First-principles data

Task: estimate the PBE0-D3(BJ)//ωB97X-D3(BJ) result for the gas-phase dissociative ionization e⁻ + Sb(NMe2)3 → Sb(NMe2)2 + NMe2⁺ + 2 e⁻ (remark: not checked against measurements; a ground state's spin is unsure; the ion is taken intact, though it has a lower isomer).
Answer: thermochemical threshold energy at 0 K 10.89 eV

Task: estimate the ωB97M-V//ωB97X-D3(BJ) result for the gas-phase dissociative ionization e⁻ + RuBr2(CO)3 → RuBr2(CO)2⁺ + CO + 2 e⁻ (remark: not checked against measurements; a ground state's spin is unsure).
Answer: thermochemical threshold energy at 0 K 10.29 eV

Task: estimate the PBE0-D3(BJ)//ωB97X-D3(BJ) result for the gas-phase dissociative ionization e⁻ + HOCH2CH2OH → HOCHCH2OH⁺ + H + 2 e⁻ (parent molecule: ethylene glycol).
Answer: thermochemical threshold energy at 0 K 10.49 eV

Q: What does ωB97M-V//ωB97X-D3(BJ) give for the gas-phase dissociative ionization e⁻ + Si(OMe)2 → Si(OMe)⁺ + OCH3 + 2 e⁻ (remark: not checked against measurements)?
A: The thermochemical threshold energy at 0 K is 10.83 eV.

Q: What does r²SCAN-D4//ωB97X-D3(BJ) give for the gas-phase dissociative electron attachment e⁻ + GaH2Et → GaH2 + C2H5⁻ (remark: not checked against measurements)?
A: The thermochemical threshold energy at 0 K is 3.18 eV.

Task: estimate the B2GP-PLYP-D3(BJ)//ωB97X-D3(BJ) result for the electron-capture-induced dissociation of vapor-phase Se(SH) into SH and Se⁻ (remark: not checked against measurements).
Answer: thermochemical threshold energy at 0 K 0.70 eV

Task: estimate the PBE0-D3(BJ)//ωB97X-D3(BJ) result for the gas-phase dissociative ionization e⁻ + C3H6 → allyl⁺ + H + 2 e⁻ (parent molecule: propene, allyl: allyl radical).
Answer: thermochemical threshold energy at 0 K 11.71 eV

Q: What does ωB97M-V//ωB97X-D3(BJ) give for electron-impact ion-pair formation from gas-phase TeOF3 giving TeF3⁺ and O⁻ (remark: not checked against measurements)?
A: The thermochemical threshold energy at 0 K is 9.94 eV.

Task: estimate the r²SCAN-D4//ωB97X-D3(BJ) result for the gas-phase dissociative ionization e⁻ + ZrCl4(SMe2) → ZrCl4 + Me2S⁺ + 2 e⁻ (remark: not checked against measurements).
Answer: thermochemical threshold energy at 0 K 9.12 eV

Q: What does B2GP-PLYP-D3(BJ)//ωB97X-D3(BJ) give for the gas-phase ion-pair formation e⁻ + SiCl2(NCMe) → SiCl2⁻ + MeCN⁺ + e⁻ (NCMe: acetonitrile) (remark: not checked against measurements)?
A: The thermochemical threshold energy at 0 K is 11.35 eV.

Q: What does ωB97M-V//ωB97X-D3(BJ) give for the gas-phase dissociative ionization e⁻ + CH2FCF2 → C2HF3 + H⁺ + 2 e⁻ (parent molecule: 1,1,2-trifluoroethyl radical) (remark: not checked against measurements)?
A: The thermochemical threshold energy at 0 K is 15.25 eV.

Q: What does ωB97M-V//ωB97X-D3(BJ) give for the gas-phase ion-pair formation e⁻ + AlCpH → AlCp⁺ + H⁻ + e⁻ (remark: not checked against measurements)?
A: The thermochemical threshold energy at 0 K is 7.97 eV.

Q: What does r²SCAN-D4//ωB97X-D3(BJ) give for the gas-phase dissociative ionization e⁻ + RuCp → Ru + Cp⁺ + 2 e⁻ (remark: not checked against measurements; an atom's spin-orbit lowering may be too small)?
A: The thermochemical threshold energy at 0 K is 11.31 eV.

Q: What does B2GP-PLYP-D3(BJ)//ωB97X-D3(BJ) give for gas-phase C2H4⁺ formation via e⁻ + Rh(C2H4)(CO) → Rh(CO) + C2H4⁺ + 2e⁻ (remark: not checked against measurements)?
A: The thermochemical threshold energy at 0 K is 11.67 eV.

Q: What does PBE0-D3(BJ)//ωB97X-D3(BJ) give for the gas-phase ion-pair formation e⁻ + AlMe2Br → AlMe2⁺ + Br⁻ + e⁻ (remark: not checked against measurements)?
A: The thermochemical threshold energy at 0 K is 7.42 eV.

Task: estimate the PBE0-D3(BJ)//ωB97X-D3(BJ) result for the loss of Br⁻ from MnBr(CO)2 on gas-phase electron attachment to leave neutral Mn(CO)2 (remark: not checked against measurements).
Answer: thermochemical threshold energy at 0 K 0.31 eV

Task: estimate the ωB97M-V//ωB97X-D3(BJ) result for the gas-phase dissociative electron attachment e⁻ + AlH2(NHMe) → AlH2 + NHMe⁻ (remark: not checked against measurements).
Answer: thermochemical threshold energy at 0 K 4.00 eV

Task: estimate the B2GP-PLYP-D3(BJ)//ωB97X-D3(BJ) result for the gas-phase dissociative ionization e⁻ + YH(OEt)2 → YH(OEt)⁺ + OEt + 2 e⁻ (remark: not checked against measurements; a structure keeps a stray imaginary mode).
Answer: thermochemical threshold energy at 0 K 10.61 eV

Q: What does B2GP-PLYP-D3(BJ)//ωB97X-D3(BJ) give for the gas-phase dissociative ionization e⁻ + ZrCpMe3 → ZrCpMe2⁺ + CH3 + 2 e⁻ (remark: not checked against measurements)?
A: The thermochemical threshold energy at 0 K is 8.95 eV.

Q: What does PBE0-D3(BJ)//ωB97X-D3(BJ) give for the gas-phase dissociative electron attachment e⁻ + GeH2(PMe3) → GeH(PMe3) + H⁻ (remark: not checked against measurements)?
A: The thermochemical threshold energy at 0 K is 2.25 eV.

Task: estimate the ωB97M-V//ωB97X-D3(BJ) result for the gas-phase dissociative ionization e⁻ + GaMe2(OAc) → GaMe2⁺ + OAc + 2 e⁻ (remark: not checked against measurements).
Answer: thermochemical threshold energy at 0 K 10.96 eV

Task: estimate the ωB97M-V//ωB97X-D3(BJ) result for the gas-phase dissociative ionization e⁻ + Co(OMe)2 → Co(OMe) + OCH3⁺ (rearranged) + 2 e⁻ (remark: not checked against measurements; a ground state's spin is unsure; spin-contaminated).
Answer: thermochemical threshold energy at 0 K 10.96 eV

Task: estimate the CCSD(T)//ωB97X-D3(BJ) result for the gas-phase ion-pair formation e⁻ + ZnEt(SMe) → Zn(SMe)⁻ + C2H5⁺ + e⁻ (remark: not checked against measurements).
Answer: thermochemical threshold energy at 0 K 9.35 eV

Q: What does B2GP-PLYP-D3(BJ)//ωB97X-D3(BJ) give for the gas-phase dissociative ionization e⁻ + GeMe2(CF3) → GeMe(CF3)⁺ + CH3 + 2 e⁻ (remark: not checked against measurements)?
A: The thermochemical threshold energy at 0 K is 10.90 eV.